Simulation summary

compound, system, functional, remark, In 3d core-level shift (CLS) from the mean In binding energy in the pristine film [eV]
InGaZnO4 (amorphous), "In atom (with a share of the trapped electrons; neighbours O at 2.10, 2.30 and 2.34 Å; nearest metal In at 2.82 Å; 2.56 Å from the defect) at interstitial H (charge -1; as a hydroxyl; nearest metals In at 2.5 Å, In at 2.5 Å, In at 2.6 Å, Zn at 2.9 Å and Ga at 3.1 Å)", HSE06 ΔSCF on r2SCAN geometries, "not checked against measurements; a learned potential made the glass; metals trap two of the electrons, and in HSE06 such forms are almost never as stable as charge +1; includes a lasting rearrangement of the glass; without the cell's charged background, about 0.2 eV higher per unit of positive charge", -0.05